{"formula": "gas-phase dissociative ionization e⁻ + Zr(NH2)2(NMe2) → Zr(NH2)2⁺ + NMe2 + 2 e⁻", "xc": "r2SCAN-D4//ωB97X-D3(BJ)", "remark": "not checked against measurements", "thermochemical onset at 0 K [eV]": 9.81}
{"formula": "monoclinic hafnia", "sg": "P2_1/c, no. 14", "case": "interstitial W atom, charge +1, spin 1/2, about C1 symmetry, nucleus: O with 3 Hf at 2.03 to 2.12 Å, 2.93 Å from the atom with the most spin", "xc": "r2SCAN on HSE06 geometries", "electric quadrupole interaction constant eQV_zz/h of O-17 [MHz]": 0.76, "spin density integrated over the atom's Voronoi cell [electrons]": 0.038}
{"formula": "aqueous cleavage of the Si-N bond of Si(OH)2-NH in the ring Si(OH)2NH(SiH2NH)3 (a cluster model of silicon nitride) by F⁻", "case": "3 additional explicit H₂O, etchant at 1 mol L⁻¹, associative reaction path", "xc": "LC-ωPBE-D3(BJ)/SMD//B3LYP-D4", "remark": "this method missed its lab check; the change with temperature is unreliable; ωB97M-V's Si-N barriers are far below those from measured etch rates", "log10 of the Eyring rate constant per bond (s⁻¹) at 80 °C and 1 M etchant": -1.3}
{"formula": "W/H/W sandwich with bcc (110) leads and an H coverage of 12.3 atoms/nm²", "case": "written bottom/top, parallel close-packed rows", "xc": "RPBE", "remark": "the same calculation in r2SCAN missed its lab check; an idealized interface; a lower structure may exist", "work of separation along the weakest cleavage plane [J m-2]": 4.07}